- MoReO₆ (space group P2₁/m), with the lattice vectors of WMoO₆: PBE average nearest-neighbor distance ⟨d_NN⟩ 1.822 Å, average distance from the Re site to its 5 nearest neighbors 1.866 Å
- Ta3NbIr8 (space group P3m1), on the lattice of Ta3NbCo8: PBEsol average nearest-neighbor distance ⟨d_NN⟩ 2.442 Å, average distance from the Ir site to its 6 nearest neighbors 2.357 Å
- ZnSiN2 (space group R3m), +1.6% biaxial strain in the (0001) plane, other dimensions held: PBE+D3(BJ) average nearest-neighbor distance ⟨d_NN⟩ 1.794 Å, distance from nitrogen to the closest atom in its first coordination shell 1.659 Å, maximum first-shell N–neighbour separation r_max 2.124 Å
- ordered In₀.₅Ga₀.₅P₀.₅Sb₀.₅ (space group P3m1), (0001)-plane biaxial strain: +1%, cell clamped out of plane: PBEsol average nearest-neighbor distance ⟨d_NN⟩ 2.496 Å, distance from gallium to the closest atom in its first coordination shell 2.377 Å, maximum first-shell Ga–neighbour separation r_max 2.636 Å
- GaCuS₂ (space group I-42d), with the lattice vectors of CuInS₂: PBE average nearest-neighbor distance ⟨d_NN⟩ 2.417 Å, average distance from the Ga site to its 4 nearest neighbors 2.413 Å
- ordered Ta₀.₅Nb₀.₅N (space group P-3m1), +0.75% [1-100]/[0001] shear strain: PBEsol average nearest-neighbor distance ⟨d_NN⟩ 2.184 Å, distance from tantalum to the closest atom in its first coordination shell 2.183 Å, maximum first-shell Ta–neighbour separation r_max 2.203 Å
- ordered LiTa₀.₅Nb₀.₅O₃ (space group R-3), uniaxial [1-100] strain of +2.4%, laterally clamped: PBE average nearest-neighbor distance ⟨d_NN⟩ 2.008 Å, distance from tantalum to the closest atom in its first coordination shell 1.999 Å, maximum first-shell Ta–neighbour separation r_max 2.015 Å
- ordered Ta₀.₂Nb₀.₈C (space group R-3m), +0.75% [11-20]/[0001] shear strain: PBE average nearest-neighbor distance ⟨d_NN⟩ 2.231 Å, distance from carbon to the closest atom in its first coordination shell 2.225 Å, maximum first-shell C–neighbour separation r_max 2.261 Å
- Li₂Cl₃ (space group R-3c), with the lattice vectors of Ag₂Cl₃: LDA average nearest-neighbor distance ⟨d_NN⟩ 2.518 Å, average distance from the Li site to its 6 nearest neighbors 2.583 Å
- AgYGe (space group P-62m), uniaxial [11-20] strain of -3%, laterally clamped: r²SCAN average nearest-neighbor distance ⟨d_NN⟩ 2.759 Å, distance from germanium to the closest atom in its first coordination shell 2.661 Å, maximum first-shell Ge–neighbour separation r_max 2.996 Å
- Hf₃WO₈ (space group Cmmm), with the lattice vectors of WTi₃O₈: PBE average nearest-neighbor distance ⟨d_NN⟩ 1.958 Å, average distance from the Hf site to its 6 nearest neighbors 2.012 Å
- TiKOSe (space group Pmm2), (100)-plane biaxial strain: +1.5%, cell clamped out of plane: PBEsol average nearest-neighbor distance ⟨d_NN⟩ 2.253 Å, distance from oxygen to the closest atom in its first coordination shell 1.917 Å, maximum first-shell O–neighbour separation r_max 1.917 Å
- In2GaAlN4 (space group Cm), +2% biaxial strain in the (001) plane, other dimensions held: PBE average nearest-neighbor distance ⟨d_NN⟩ 2.018 Å, distance from aluminum to the closest atom in its first coordination shell 1.901 Å, maximum first-shell Al–neighbour separation r_max 2.021 Å
- SnO₂ (space group Pbcn), with the lattice vectors of PbO₂: PBEsol average nearest-neighbor distance ⟨d_NN⟩ 2.141 Å, average distance from the Sn site to its 6 nearest neighbors 2.164 Å
- brucite MgH₂O₂ (space group P-3m1), +4.5% [0001]/[1-100] shear strain: PBE+D3(BJ) average nearest-neighbor distance ⟨d_NN⟩ 1.195 Å, distance from magnesium to the closest atom in its first coordination shell 2.092 Å, maximum first-shell Mg–neighbour separation r_max 2.101 Å
- AlCuTe₂ (space group P3m1), (0001)-plane biaxial strain: +1%, cell clamped out of plane: PBEsol average nearest-neighbor distance ⟨d_NN⟩ 2.567 Å, distance from tellurium to the closest atom in its first coordination shell 2.537 Å, maximum first-shell Te–neighbour separation r_max 2.741 Å
- YNbSe6, sheet: PBEsol average nearest-neighbor distance ⟨d_NN⟩ 2.594 Å, thickness between the outermost atoms 6.787 Å, unit cell dimension a 3.575 Å, b-axis lattice constant 5.264 Å, average distance from the Y site to its 8 nearest neighbors 2.872 Å
- Cd₂RuLi (space group Fm-3m): PBE average nearest-neighbor distance ⟨d_NN⟩ 2.813 Å, unit cell dimension a 6.497 Å, average distance from the Cd site to its 8 nearest neighbors 2.813 Å
- MoW₂S₄Se₂ (space group P3m1), uniaxial [0001] strain of +2%, laterally clamped: PBE+D3(BJ) average nearest-neighbor distance ⟨d_NN⟩ 2.437 Å, distance from selenium to the closest atom in its first coordination shell 2.529 Å, maximum first-shell Se–neighbour separation r_max 2.531 Å
- VSi₂ (space group P6₄22), with the lattice vectors of NbSi₂: r²SCAN average nearest-neighbor distance ⟨d_NN⟩ 2.581 Å, average distance from the V site to its 10 nearest neighbors 2.703 Å
- BeGeCTe (space group R3m), with the lattice vectors of BeSnCTe: rev-vdW-DF2 average nearest-neighbor distance ⟨d_NN⟩ 2.050 Å, avg. 1NN shell distance (Ge site) 1.900 Å
- AuPt₂ (space group P-3m1), with the lattice vectors of Pt₂Pd: PBE average nearest-neighbor distance ⟨d_NN⟩ 2.775 Å, average distance from the Au site to its 12 nearest neighbors 2.806 Å
- CuPt-ordered InGaSb2 (space group R3m), +2% biaxial strain in the (11-20) plane, other dimensions held: PBEsol average nearest-neighbor distance ⟨d_NN⟩ 2.729 Å, distance from antimony to the closest atom in its first coordination shell 2.688 Å, maximum first-shell Sb–neighbour separation r_max 2.866 Å
- VAsI, sheet: PBE average nearest-neighbor distance ⟨d_NN⟩ 2.588 Å, thickness between the outermost atoms 3.033 Å, unit cell dimension a 3.747 Å, average distance from the I site to its 3 nearest neighbors 2.873 Å